Zr$_2$Nb$_2$C$_3$ in C2/m, no. 12 / r2SCAN / mean Zr–neighbor distance (5 nearest neighbors): 2.342 Å
Zr$_6$B$_3$N$_2$ in C2/m, no. 12 / r2SCAN / mean Zr–neighbor distance (5 nearest neighbors): 2.374 Å
ordered Zr$_{0.5}$Ti$_{0.5}$V$_2$N in Imma, no. 74 / r2SCAN / mean Zr–neighbor distance (5 nearest neighbors): 2.215 Å
Zr$_6$C$_3$O$_2$ in C2/m, no. 12 / r2SCAN / mean Zr–neighbor distance (5 nearest neighbors): 2.315 Å